First-principles data

## CuCo2Te4 (space group I41/amd), Sb substituting for Te, 1 in 16
HISS results
electronic DOS in a window of about ±0.4 eV centered on the Fermi energy: 0.232 states/eV per atom

## monoclinic ordered PtSSe0.5Te0.5 (space group Cm, no. 8), Bi at the Pt position (next to 1 S, 2 Se and 3 Te), substituted fraction x = 1/12
optB88-vdW results
electronic DOS in a window of about ±0.4 eV centered on the Fermi energy: 0.231 states/eV per atom

## Pt2AuCu9 (space group P4/mmm)
DFT-PBEsol results
electronic DOS in a window of about ±0.4 eV centered on the Fermi energy: 0.346 states/eV per atom

## tetragonal Zr2TiGe2 (space group P4/mbm, no. 127)
WC results
electronic DOS in a window of about ±0.4 eV centered on the Fermi energy: 0.851 states/eV per atom

## trigonal ZrB2 (zirconium diboride) (space group P-3m1, no. 164)
sX-LDA results
electronic DOS in a window of about ±0.4 eV centered on the Fermi energy: 0.085 states/eV per atom

## tetragonal Ca2Pt4ZnSi3 (space group P-4m2, no. 115)
SOGGA results
electronic DOS in a window of about ±0.4 eV centered on the Fermi energy: 0.518 states/eV per atom

## rhombohedral Pt6Ga8Si (space group R-3, no. 148), neutral vacancy on the Ga sublattice (11-fold site), supercell of 30 atoms
DFT-r2SCAN results
electronic DOS in a window of about ±0.4 eV centered on the Fermi energy: 0.226 states/eV per atom

## L12 TiIr3 (space group Pm-3m, no. 221), Cu at the Ir position, substituted fraction x = 1/24
DFT-HSE06 results
electronic DOS in a window of about ±0.4 eV centered on the Fermi energy: 0.491 states/eV per atom

## D019 Mn3Ge, Ag at the Ge position, substituted fraction x = 1/6
DFT-r2SCAN results
electronic DOS in a window of about ±0.4 eV centered on the Fermi energy: 0.740 states/eV per atom
degree of spin polarisation around E_F: -43.98 %
total spin moment per cell: 66.3 μB
highest spin magnetic moment among all atomic sites: 3.827 μB

## trigonal Hf2TiSe3Te3 (space group P3m1, no. 156), neutral vacancy on the Te sublattice (site 3 of 3), supercell of 36 atoms
DFT (LDA) results
electronic DOS in a window of about ±0.4 eV centered on the Fermi energy: 0.402 states/eV per atom

## trigonal Pt2In3 (space group P-3m1, no. 164), Sc at the Pt position, substituted fraction x = 1/12
DFT-PBEsol results
electronic DOS in a window of about ±0.4 eV centered on the Fermi energy: 0.308 states/eV per atom

## PdNiZn5 (space group P4/mmm)
DFT (LDA) results
electronic DOS in a window of about ±0.4 eV centered on the Fermi energy: 0.353 states/eV per atom

## beta-tungsten diphosphide, Se at the W position, substituted fraction x = 1/12
DFT-PBEsol results
electronic DOS in a window of about ±0.4 eV centered on the Fermi energy: 0.191 states/eV per atom

## hexagonal SrAg2Al3 (space group P6/mmm, no. 191)
DFT (LDA) results
electronic DOS in a window of about ±0.4 eV centered on the Fermi energy: 0.291 states/eV per atom

## K2PdNiH6 (space group P-3m1), Fe substituting for Ni, 1 in 6
DFT-HSE06 results
electronic DOS in a window of about ±0.4 eV centered on the Fermi energy: 0.033 states/eV per atom
degree of spin polarisation around E_F: 13.25 %
total spin moment per cell: 2 μB
highest spin magnetic moment among all atomic sites: 2.119 μB

## PdNiGe (space group P4/nmm), In substituting for Pd, 12.5% In
r2SCAN+rVV10 results
electronic DOS in a window of about ±0.4 eV centered on the Fermi energy: 0.381 states/eV per atom

## monoclinic MnSbO4 (space group P2/c, no. 13)
DFT-PBEsol results
electronic DOS in a window of about ±0.4 eV centered on the Fermi energy: 0.293 states/eV per atom
degree of spin polarisation around E_F: 55.26 %
Hill-averaged shear modulus G_H: 57.58 GPa
VRH Young's modulus: 155.8 GPa
maximum phonon frequency at Γ (simulation cell): 625.1 1/cm
highest spin magnetic moment among all atomic sites: 3.329 μB

## tetragonal ordered CaIrGe0.5Si0.5 (space group P4mm, no. 99), neutral antisite Ir on the Ge sublattice, supercell of 24 atoms
OFR2 results
electronic DOS in a window of about ±0.4 eV centered on the Fermi energy: 0.457 states/eV per atom

## L12 titanium trialuminide (space group Pm-3m, no. 221), Cd at the Ti position, substituted fraction x = 1/8
DFT-PBEsol results
electronic DOS in a window of about ±0.4 eV centered on the Fermi energy: 0.521 states/eV per atom

## Pd2Si (space group P31m), Co substituting for Pd (4-fold site), 1 in 18
DFT (LDA) results
electronic DOS in a window of about ±0.4 eV centered on the Fermi energy: 0.305 states/eV per atom

## tetragonal Ti5GaSb2 (space group I4/mcm, no. 140)
DFT-HSE06 results
electronic DOS in a window of about ±0.4 eV centered on the Fermi energy: 0.542 states/eV per atom

## monoclinic PdFe5Pt (space group Cm, no. 8)
DFT-r2SCAN results
electronic DOS in a window of about ±0.4 eV centered on the Fermi energy: 0.626 states/eV per atom
degree of spin polarisation around E_F: -61.26 %
highest spin magnetic moment among all atomic sites: 2.979 μB

## cubic TiCoCuAl (space group F-43m, no. 216), Ni at the Cu position, substituted fraction x = 1/8
DFT-r2SCAN results
electronic DOS in a window of about ±0.4 eV centered on the Fermi energy: 0.715 states/eV per atom

## cubic Sr2RuNbO6 (space group Fm-3m, no. 225), Ni at the Ru position, substituted fraction x = 1/4
mBEEF results
electronic DOS in a window of about ±0.4 eV centered on the Fermi energy: 0.260 states/eV per atom
degree of spin polarisation around E_F: -57.21 %
total spin moment per cell: 3.341 μB
highest spin magnetic moment among all atomic sites: 0.885 μB

## monoclinic Fe4Pt2Pd5Ni5 (space group Cm, no. 8), Li at the Ni position (site 3 of 3), doped with 10% lithium
DFT-PBEsol results
electronic DOS in a window of about ±0.4 eV centered on the Fermi energy: 0.913 states/eV per atom
degree of spin polarisation around E_F: -56.55 %
total spin moment per cell: 36.06 μB
highest spin magnetic moment among all atomic sites: 3.169 μB

## tetragonal TaCu2Al (space group P4/mmm, no. 123)
HSE03 results
electronic DOS in a window of about ±0.4 eV centered on the Fermi energy: 0.413 states/eV per atom

## BaAg10Zn2 (space group P-1), neutral Ag vacancy (site 6 of 6), 26-atom cell
DFT-PBEsol results
electronic DOS in a window of about ±0.4 eV centered on the Fermi energy: 0.331 states/eV per atom

## tetragonal LaNiN (space group P42/mmc, no. 131)
r2SCAN+rVV10 results
electronic DOS in a window of about ±0.4 eV centered on the Fermi energy: 0.472 states/eV per atom

## tetragonal CaAu2GaGe (space group P4/nmm, no. 129), neutral antisite Au on the Ca sublattice, supercell of 30 atoms
r2SCAN+SOC results
electronic DOS in a window of about ±0.4 eV centered on the Fermi energy: 0.389 states/eV per atom

## cubic Co2FeSi (space group Fm-3m, no. 225), Rh at the Co position, substituted fraction x = 1/16
HSEsol results
electronic DOS in a window of about ±0.4 eV centered on the Fermi energy: 0.114 states/eV per atom
degree of spin polarisation around E_F: 99.51 %
total spin moment per cell: 48 μB
highest spin magnetic moment among all atomic sites: 3.328 μB

## tetragonal Au2AgIn2Sn (space group P-4m2, no. 115), Li at the Au position, substituted fraction x = 1/8
r2SCAN+rVV10 results
electronic DOS in a window of about ±0.4 eV centered on the Fermi energy: 0.339 states/eV per atom

## 6R-tantalum disulfide, Nb at the Ta position (site 2 of 2), doped with 12.5% niobium
rVV10 results
remark: doubtful: the cells may differ in a second way, such as a distortion that only some of them made, so their differences needn't come from the stated change
electronic DOS in a window of about ±0.4 eV centered on the Fermi energy: 0.533 states/eV per atom